compound  case  theory  remark  result
non-crystalline SiCN hydrogenated to 21 at.% H (cell formula Si46N32C26H28)  reaction Si-C + NH3 → Si-NH2 + H-C of one molecule with one Si-C bond, at one 1.96 Å bond picked for a low transition state, with the attacked Si bonded to 1 H and 3 C, and the leaving C to 4 Si at angles of 87°, 99° and 117° to the bond, at the transition state  r2SCAN+rVV10  the glass is a bond-switching model; other bonds change too; the highest of 2 saddles  Bader charge of the attacked Si 2.72 e; Bader charge of the leaving C -2.56 e; Bader charge of the molecule's N -1.44 e; Bader charge of the transferred H 0.47 e
porous OSG (SiCOH) with CH3/Si = 2/3 (Si27C18O45H54 cell)  reaction Si-O + NH3 → Si-NH2 + H-O of one molecule with one Si-O bond, at one 1.62 Å bond picked as typical, with the attacked Si bonded to 3 O and 1 C, and the leaving O to 2 Si at an angle of 152° to the bond, before the molecule comes  r2SCAN+rVV10  the glass is a bond-switching model  Bader charge of the attacked Si 3.16 e; Bader charge of the leaving O -1.65 e